BaPrNpO6 (P-31c) by r2SCAN shifted to the HSE06 gap -> refractive index at 589 nm (across c) 2.08, refractive index at 589 nm (along c) 1.93